Within r2SCAN+U, Tl2MnF4 (I4/mmm, No. 139) is found to have an occupation n_6s per Tl atom of 1.9, an occupied Tl 6s band center relative to the valence band maximum of -3.69 eV, an occupation n_6p per Tl atom of 0.5, an occupied Tl 6p band center relative to the valence band maximum of -4.42 eV, an occupation n_3d per Mn atom of 5.1 and an occupied Mn 3d band center relative to the valence band maximum of -1.74 eV.
La6ZnGe (I4/mmm, No. 139) was studied in r²SCAN, where its Fermi-level density of states equals 0.78 per eV per atom.